Calculated properties

gaseous AlI3, name: aluminium triiodide by binary-encounter-Bethe (BEB) theory on Hartree-Fock orbitals with an ωB97M-V threshold (remark: not checked against measurements) => Maxwellian-averaged ionization rate coefficient at an electron temperature of 2 eV 7.9e-16 m³/s, Maxwellian-averaged ionization rate coefficient at an electron temperature of 3 eV 6.2e-15 m³/s, Maxwellian-averaged ionization rate coefficient at an electron temperature of 5 eV 3.6e-14 m³/s, Maxwellian-averaged ionization rate coefficient at an electron temperature of 10 eV 1.6e-13 m³/s
gaseous Ti(NH2)2, name: diamidotitanium by binary-encounter-Bethe (BEB) theory on Hartree-Fock orbitals with an ωB97M-V threshold (remark: not checked against measurements; Hartree-Fock's electronic state may differ from DFT's) => Maxwellian-averaged ionization rate coefficient at an electron temperature of 2 eV 7.9e-16 m³/s, Maxwellian-averaged ionization rate coefficient at an electron temperature of 3 eV 4e-15 m³/s, Maxwellian-averaged ionization rate coefficient at an electron temperature of 5 eV 1.8e-14 m³/s, Maxwellian-averaged ionization rate coefficient at an electron temperature of 10 eV 7.7e-14 m³/s
gaseous MoCp2Cl2, name: dichlorobis(cyclopentadienyl)molybdenum by binary-encounter-Bethe (BEB) theory on Hartree-Fock orbitals with an ωB97M-V threshold (remark: not checked against measurements; Hartree-Fock's electronic state may differ from DFT's) => Maxwellian-averaged ionization rate coefficient at an electron temperature of 2 eV 1.6e-15 m³/s, Maxwellian-averaged ionization rate coefficient at an electron temperature of 3 eV 9.9e-15 m³/s, Maxwellian-averaged ionization rate coefficient at an electron temperature of 5 eV 5.3e-14 m³/s, Maxwellian-averaged ionization rate coefficient at an electron temperature of 10 eV 2.5e-13 m³/s
gaseous NBr, name: nitrogen monobromide by binary-encounter-Bethe (BEB) theory on Hartree-Fock orbitals with an ωB97M-V threshold (remark: not checked against measurements; its ionization threshold is unsure) => Maxwellian-averaged ionization rate coefficient at an electron temperature of 2 eV 1.2e-16 m³/s, Maxwellian-averaged ionization rate coefficient at an electron temperature of 3 eV 1e-15 m³/s, Maxwellian-averaged ionization rate coefficient at an electron temperature of 5 eV 7.1e-15 m³/s, Maxwellian-averaged ionization rate coefficient at an electron temperature of 10 eV 3.7e-14 m³/s
gaseous BCl3(thf), name: trichloro(tetrahydrofuran)boron by binary-encounter-Bethe (BEB) theory on Hartree-Fock orbitals with an ωB97M-V threshold (remark: not checked against measurements) => Maxwellian-averaged ionization rate coefficient at an electron temperature of 2 eV 3.4e-16 m³/s, Maxwellian-averaged ionization rate coefficient at an electron temperature of 3 eV 3.3e-15 m³/s, Maxwellian-averaged ionization rate coefficient at an electron temperature of 5 eV 2.4e-14 m³/s, Maxwellian-averaged ionization rate coefficient at an electron temperature of 10 eV 1.4e-13 m³/s
gaseous WCl5(OiPr), name: pentachloro(isopropoxo)tungsten by binary-encounter-Bethe (BEB) theory on Hartree-Fock orbitals with an ωB97M-V threshold (remark: not checked against measurements; Hartree-Fock's electronic state may differ from DFT's) => Maxwellian-averaged ionization rate coefficient at an electron temperature of 2 eV 4.3e-16 m³/s, Maxwellian-averaged ionization rate coefficient at an electron temperature of 3 eV 4.2e-15 m³/s, Maxwellian-averaged ionization rate coefficient at an electron temperature of 5 eV 3.2e-14 m³/s, Maxwellian-averaged ionization rate coefficient at an electron temperature of 10 eV 1.8e-13 m³/s
gaseous Au(C2H4), name: (ethylene)gold by binary-encounter-Bethe (BEB) theory on Hartree-Fock orbitals with an ωB97M-V threshold (remark: not checked against measurements; Hartree-Fock's electronic state may differ from DFT's) => Maxwellian-averaged ionization rate coefficient at an electron temperature of 2 eV 8.9e-16 m³/s, Maxwellian-averaged ionization rate coefficient at an electron temperature of 3 eV 4.5e-15 m³/s, Maxwellian-averaged ionization rate coefficient at an electron temperature of 5 eV 2.1e-14 m³/s, Maxwellian-averaged ionization rate coefficient at an electron temperature of 10 eV 9e-14 m³/s
gaseous IrBr2, name: iridium dibromide by binary-encounter-Bethe (BEB) theory on Hartree-Fock orbitals with an ωB97M-V threshold (remark: not checked against measurements; Hartree-Fock's electronic state may differ from DFT's) => Maxwellian-averaged ionization rate coefficient at an electron temperature of 2 eV 3e-16 m³/s, Maxwellian-averaged ionization rate coefficient at an electron temperature of 3 eV 2.7e-15 m³/s, Maxwellian-averaged ionization rate coefficient at an electron temperature of 5 eV 1.8e-14 m³/s, Maxwellian-averaged ionization rate coefficient at an electron temperature of 10 eV 9.3e-14 m³/s
gaseous P(CF3)3, name: tris(trifluoromethyl)phosphine by binary-encounter-Bethe (BEB) theory on Hartree-Fock orbitals with an ωB97M-V threshold (remark: not checked against measurements) => Maxwellian-averaged ionization rate coefficient at an electron temperature of 2 eV 5.4e-17 m³/s, Maxwellian-averaged ionization rate coefficient at an electron temperature of 3 eV 6.2e-16 m³/s, Maxwellian-averaged ionization rate coefficient at an electron temperature of 5 eV 6.2e-15 m³/s, Maxwellian-averaged ionization rate coefficient at an electron temperature of 10 eV 5.1e-14 m³/s
gaseous InMe3(PH3), name: trimethyl(phosphine)indium by binary-encounter-Bethe (BEB) theory on Hartree-Fock orbitals with an ωB97M-V threshold (remark: not checked against measurements) => Maxwellian-averaged ionization rate coefficient at an electron temperature of 2 eV 7.4e-16 m³/s, Maxwellian-averaged ionization rate coefficient at an electron temperature of 3 eV 5e-15 m³/s, Maxwellian-averaged ionization rate coefficient at an electron temperature of 5 eV 2.9e-14 m³/s, Maxwellian-averaged ionization rate coefficient at an electron temperature of 10 eV 1.4e-13 m³/s
gaseous HfCl4(thf), name: tetrachloro(tetrahydrofuran)hafnium by binary-encounter-Bethe (BEB) theory on Hartree-Fock orbitals with an ωB97M-V threshold (remark: not checked against measurements; Hartree-Fock's electronic state may differ from DFT's) => Maxwellian-averaged ionization rate coefficient at an electron temperature of 2 eV 3.6e-16 m³/s, Maxwellian-averaged ionization rate coefficient at an electron temperature of 3 eV 3.8e-15 m³/s, Maxwellian-averaged ionization rate coefficient at an electron temperature of 5 eV 2.9e-14 m³/s, Maxwellian-averaged ionization rate coefficient at an electron temperature of 10 eV 1.7e-13 m³/s
gaseous GeBrI2, name: bromodiiodogermyl radical by binary-encounter-Bethe (BEB) theory on Hartree-Fock orbitals with an ωB97M-V threshold (remark: not checked against measurements) => Maxwellian-averaged ionization rate coefficient at an electron temperature of 2 eV 7.8e-16 m³/s, Maxwellian-averaged ionization rate coefficient at an electron temperature of 3 eV 5.8e-15 m³/s, Maxwellian-averaged ionization rate coefficient at an electron temperature of 5 eV 3.4e-14 m³/s, Maxwellian-averaged ionization rate coefficient at an electron temperature of 10 eV 1.5e-13 m³/s
gaseous Mo(C2H4)(CO)5, name: pentacarbonyl(ethylene)molybdenum by binary-encounter-Bethe (BEB) theory on Hartree-Fock orbitals with an ωB97M-V threshold (remark: not checked against measurements; Hartree-Fock's electronic state may differ from DFT's) => Maxwellian-averaged ionization rate coefficient at an electron temperature of 2 eV 9.3e-16 m³/s, Maxwellian-averaged ionization rate coefficient at an electron temperature of 3 eV 5.4e-15 m³/s, Maxwellian-averaged ionization rate coefficient at an electron temperature of 5 eV 2.9e-14 m³/s, Maxwellian-averaged ionization rate coefficient at an electron temperature of 10 eV 1.4e-13 m³/s
gaseous MoF(NH2), name: amidofluoromolybdenum by binary-encounter-Bethe (BEB) theory on Hartree-Fock orbitals with an ωB97M-V threshold (remark: not checked against measurements; Hartree-Fock's electronic state may differ from DFT's) => Maxwellian-averaged ionization rate coefficient at an electron temperature of 2 eV 3.6e-16 m³/s, Maxwellian-averaged ionization rate coefficient at an electron temperature of 3 eV 2.3e-15 m³/s, Maxwellian-averaged ionization rate coefficient at an electron temperature of 5 eV 1.2e-14 m³/s, Maxwellian-averaged ionization rate coefficient at an electron temperature of 10 eV 5.9e-14 m³/s
gaseous YCl2(OEt), name: dichloro(ethoxo)yttrium by binary-encounter-Bethe (BEB) theory on Hartree-Fock orbitals with an ωB97M-V threshold (remark: not checked against measurements; Hartree-Fock's electronic state may differ from DFT's) => Maxwellian-averaged ionization rate coefficient at an electron temperature of 2 eV 2.9e-16 m³/s, Maxwellian-averaged ionization rate coefficient at an electron temperature of 3 eV 2.8e-15 m³/s, Maxwellian-averaged ionization rate coefficient at an electron temperature of 5 eV 2.1e-14 m³/s, Maxwellian-averaged ionization rate coefficient at an electron temperature of 10 eV 1.1e-13 m³/s
gaseous PCl2(NEt2), name: dichloro(diethylamino)phosphine by binary-encounter-Bethe (BEB) theory on Hartree-Fock orbitals with an ωB97M-V threshold (remark: not checked against measurements) => Maxwellian-averaged ionization rate coefficient at an electron temperature of 2 eV 4.6e-16 m³/s, Maxwellian-averaged ionization rate coefficient at an electron temperature of 3 eV 3.8e-15 m³/s, Maxwellian-averaged ionization rate coefficient at an electron temperature of 5 eV 2.6e-14 m³/s, Maxwellian-averaged ionization rate coefficient at an electron temperature of 10 eV 1.4e-13 m³/s
gaseous Cu(hfac), name: (hexafluoroacetylacetonato)copper by binary-encounter-Bethe (BEB) theory on Hartree-Fock orbitals with an ωB97M-V threshold (remark: not checked against measurements; its ionization threshold is unsure; Hartree-Fock's electronic state may differ from DFT's) => Maxwellian-averaged ionization rate coefficient at an electron temperature of 2 eV 1.9e-16 m³/s, Maxwellian-averaged ionization rate coefficient at an electron temperature of 3 eV 1.5e-15 m³/s, Maxwellian-averaged ionization rate coefficient at an electron temperature of 5 eV 1.1e-14 m³/s, Maxwellian-averaged ionization rate coefficient at an electron temperature of 10 eV 7.6e-14 m³/s
gaseous SiH2(NEt2)2, name: bis(diethylamino)silane (BDEAS) by binary-encounter-Bethe (BEB) theory on Hartree-Fock orbitals with an ωB97M-V threshold (remark: not checked against measurements) => Maxwellian-averaged ionization rate coefficient at an electron temperature of 2 eV 7e-16 m³/s, Maxwellian-averaged ionization rate coefficient at an electron temperature of 3 eV 5.2e-15 m³/s, Maxwellian-averaged ionization rate coefficient at an electron temperature of 5 eV 3.4e-14 m³/s, Maxwellian-averaged ionization rate coefficient at an electron temperature of 10 eV 1.9e-13 m³/s
gaseous TaCl2I, name: dichloroiodotantalum by binary-encounter-Bethe (BEB) theory on Hartree-Fock orbitals with an ωB97M-V threshold (remark: not checked against measurements; Hartree-Fock's electronic state may differ from DFT's; a ground state's spin is unsure) => Maxwellian-averaged ionization rate coefficient at an electron temperature of 2 eV 6.5e-16 m³/s, Maxwellian-averaged ionization rate coefficient at an electron temperature of 3 eV 4.5e-15 m³/s, Maxwellian-averaged ionization rate coefficient at an electron temperature of 5 eV 2.6e-14 m³/s, Maxwellian-averaged ionization rate coefficient at an electron temperature of 10 eV 1.2e-13 m³/s
gaseous BaMe2, name: dimethylbarium by binary-encounter-Bethe (BEB) theory on Hartree-Fock orbitals with an ωB97M-V threshold (remark: not checked against measurements; too low, as an outer core shell is left out) => Maxwellian-averaged ionization rate coefficient at an electron temperature of 2 eV 1.9e-15 m³/s, Maxwellian-averaged ionization rate coefficient at an electron temperature of 3 eV 9.1e-15 m³/s, Maxwellian-averaged ionization rate coefficient at an electron temperature of 5 eV 3.7e-14 m³/s, Maxwellian-averaged ionization rate coefficient at an electron temperature of 10 eV 1.3e-13 m³/s
gaseous CdH2, name: cadmium dihydride by binary-encounter-Bethe (BEB) theory on Hartree-Fock orbitals with an ωB97M-V threshold (remark: not checked against measurements) => Maxwellian-averaged ionization rate coefficient at an electron temperature of 2 eV 1.6e-16 m³/s, Maxwellian-averaged ionization rate coefficient at an electron temperature of 3 eV 1.3e-15 m³/s, Maxwellian-averaged ionization rate coefficient at an electron temperature of 5 eV 7.9e-15 m³/s, Maxwellian-averaged ionization rate coefficient at an electron temperature of 10 eV 3.8e-14 m³/s
gaseous ZrCpBr2, name: dibromo(cyclopentadienyl)zirconium by binary-encounter-Bethe (BEB) theory on Hartree-Fock orbitals with an ωB97M-V threshold (remark: not checked against measurements; Hartree-Fock's electronic state may differ from DFT's) => Maxwellian-averaged ionization rate coefficient at an electron temperature of 2 eV 1.1e-15 m³/s, Maxwellian-averaged ionization rate coefficient at an electron temperature of 3 eV 6.9e-15 m³/s, Maxwellian-averaged ionization rate coefficient at an electron temperature of 5 eV 3.8e-14 m³/s, Maxwellian-averaged ionization rate coefficient at an electron temperature of 10 eV 1.8e-13 m³/s
gaseous InCpCl2, name: dichloro(cyclopentadienyl)indium by binary-encounter-Bethe (BEB) theory on Hartree-Fock orbitals with an ωB97M-V threshold (remark: not checked against measurements) => Maxwellian-averaged ionization rate coefficient at an electron temperature of 2 eV 5.6e-16 m³/s, Maxwellian-averaged ionization rate coefficient at an electron temperature of 3 eV 4.3e-15 m³/s, Maxwellian-averaged ionization rate coefficient at an electron temperature of 5 eV 2.7e-14 m³/s, Maxwellian-averaged ionization rate coefficient at an electron temperature of 10 eV 1.4e-13 m³/s
gaseous Zn(tBu)2, name: bis(tert-butyl)zinc by binary-encounter-Bethe (BEB) theory on Hartree-Fock orbitals with an ωB97M-V threshold (remark: not checked against measurements) => Maxwellian-averaged ionization rate coefficient at an electron temperature of 2 eV 7.4e-16 m³/s, Maxwellian-averaged ionization rate coefficient at an electron temperature of 3 eV 5.1e-15 m³/s, Maxwellian-averaged ionization rate coefficient at an electron temperature of 5 eV 3.2e-14 m³/s, Maxwellian-averaged ionization rate coefficient at an electron temperature of 10 eV 1.6e-13 m³/s